DFT results

crystal & functional & remark & base-10 logarithm of the limiting high-pressure rate constant k∞ in cm³ molecule⁻¹ s⁻¹ at 100 °C & base-10 logarithm of the limiting high-pressure rate constant k∞ in cm³ molecule⁻¹ s⁻¹ at 200 °C & base-10 logarithm of the limiting high-pressure rate constant k∞ in cm³ molecule⁻¹ s⁻¹ at 300 °C & base-10 logarithm of the limiting high-pressure rate constant k∞ in cm³ molecule⁻¹ s⁻¹ at 400 °C \\
\hline
gas-phase ligand exchange between MoCl₄ and Al(C₂H₅)₃ to form Mo(C₂H₅)Cl₃ and Al(C₂H₅)₂Cl & transition-state theory with Eckart tunneling on r2SCAN-D4//ωB97X-D3(BJ) (ωB97X-V for some structures) & not checked against measurements; in ωB97M-V at 300 °C it's limited by collisions, so only an upper bound; a far lower saddle may exist; overstated, as the saddle lies below the reactants & -9.6 & -9.5 & -9.5 & -9.5 \\